Computed values

Q: What does a mean-field microkinetic model on rev-vdW-DF2 (worse than guessing on published processes) give for thermal ALD of ZrAl3 on Al-terminated D023-ZrAl3(110) from ZrI4, then Al(N(CH3)2)3, then H2 (doses: 10 Pa for 2 s then 100 Pa for 10 s then 100 Pa for 10 s, with 5 s purges) (remark: this model missed its lab check; saturation is unsure, as dense layers rebuild the surface; self-limited growth, off the film's composition, with solid ZrC favoured)?
A: The net growth per cycle of aluminum at a deposition temperature of 200 °C is 0.36 atoms/nm² and the net growth per cycle of zirconium at a deposition temperature of 200 °C is 0.21 atoms/nm².

Task: estimate the result of a mean-field microkinetic model on r²SCAN+rVV10//rev-vdW-DF2 (worse than guessing on published processes) for thermal ALD of RhAl on Al/Rh-terminated RhAl(110) from [RhCl(PF3)2]2, then Al(CH3CH(CH2)CH3)3 (doses: 10 Pa for 2 s then 100 Pa for 10 s, with 5 s purges) (remark: this model missed its lab check; growth from the precursor alone may be false; saturation is unsure, as dense layers rebuild the surface; self-limited growth, off the film's composition, with solid Rh2P favoured; not yet steady).
Answer: net growth per cycle of aluminum at a deposition temperature of 100 °C 0.52 atoms/nm² and net growth per cycle of rhodium at a deposition temperature of 100 °C 6.5 atoms/nm²

Task: estimate the result of a mean-field microkinetic model on r²SCAN+rVV10//rev-vdW-DF2 (worse than guessing on published processes) for thermal ALD of CoAl on Al/Co-terminated CoAl(110) from Co(tmeda)Cl2, then Al(C2H5)3 (doses: 10 Pa for 2 s then 100 Pa for 10 s, with 5 s purges, tmeda: tetramethylethylenediamine) (remark: this model missed its lab check; the model has no sink for the precursor's carbon, so any that stays limits growth; the slab's lower magnetic state isn't used; the cycles deposit an excess of the co-reactant's metal, with solid C favoured; the co-reactant alone keeps depositing its own metal).
Answer: net growth per cycle of aluminum at a deposition temperature of 300 °C 3.7 atoms/nm², net growth per cycle of cobalt at a deposition temperature of 300 °C 0.00 atoms/nm², net growth per cycle of aluminum at a deposition temperature of 400 °C 120 atoms/nm² and net growth per cycle of cobalt at a deposition temperature of 400 °C 0.00 atoms/nm²

Q: What does a mean-field microkinetic model on r²SCAN+rVV10//rev-vdW-DF2 (worse than guessing on published processes) give for thermal ALD of CuAl2 on Al/Cu-terminated θ-CuAl2(101) from Cu(P(CH3)3)(acac), then AlH3(N(CH3)3) (doses: 10 Pa for 2 s then 100 Pa for 10 s, with 5 s purges, acac: acetylacetonate) (remark: this model missed its lab check; growth from the precursor alone may be false; the precursor already loosens a ligand as it lands; the model has no sink for the precursor's carbon, so any that stays limits growth; saturation is unsure, as dense layers rebuild the surface; the cycles deposit an excess of the co-reactant's metal, with solid Al2O3 favoured; the co-reactant alone keeps depositing its own metal; not yet steady)?
A: The net growth per cycle of aluminum at a deposition temperature of 200 °C is 280000 atoms/nm² and the net growth per cycle of copper at a deposition temperature of 200 °C is 0.13 atoms/nm².

Task: estimate the result of a mean-field microkinetic model on r²SCAN+rVV10//rev-vdW-DF2 (worse than guessing on published processes) for thermal ALD of Al3Ti on Al-terminated Al3Ti(110) from Ti(CH3)2Cp2, then Al(CH3)3 (doses: 10 Pa for 2 s then 100 Pa for 10 s, with 5 s purges) (remark: this model missed its lab check; the model has no sink for the precursor's carbon, so any that stays limits growth; saturation is unsure, as dense layers rebuild the surface; the cycles deposit an excess of the co-reactant's metal, with solid C favoured; the co-reactant alone keeps depositing its own metal; not yet steady).
Answer: net growth per cycle of aluminum at a deposition temperature of 400 °C 12 atoms/nm² and net growth per cycle of titanium at a deposition temperature of 400 °C 0.00 atoms/nm²

Q: What does a mean-field microkinetic model on r²SCAN+rVV10//rev-vdW-DF2 (worse than guessing on published processes) give for the three-step Ni(acac)2/AlI<sub>3</sub>/H<sub>2</sub> thermal ALD process for Ni<sub>2</sub>Al<sub>3</sub> on Al-terminated Ni<sub>2</sub>Al<sub>3</sub>(10-11) (doses: 10 Pa for 2 s then 100 Pa for 10 s then 100 Pa for 10 s, with 5 s purges, acac: acetylacetonate) (remark: this model missed its lab check; the precursor already loosens a ligand as it lands; the model has no sink for the precursor's carbon, so any that stays limits growth; saturation is unsure, as dense layers rebuild the surface; no growth of Ni2Al3, with solid Al2O3 favoured; that may be false, as this functional puts deposition too far uphill)?
A: The net growth per cycle of aluminum at a deposition temperature of 100 °C is 0.00 atoms/nm² and the net growth per cycle of nickel at a deposition temperature of 100 °C is 0.00 atoms/nm².